Calculated properties

a bilayer of GaSe-type GaInS2 (S-Ga-In-S from the bottom) on GaSe in AbbA CbbC stacking, sites lettered from the bottom, anions in capitals, strained to a common lattice by DFT-LDA (remark: not checked against measurements) -> energy relative to AbbA BaaB stacking -1.43 meV per unit cell, interlayer spacing between the facing atomic planes 2.966 Å, electrostatic potential step (vacuum above minus below) -397.4 mV, interlayer shear mode of rigid layers 16.6 cm-1, interlayer breathing mode of rigid layers 25.1 cm-1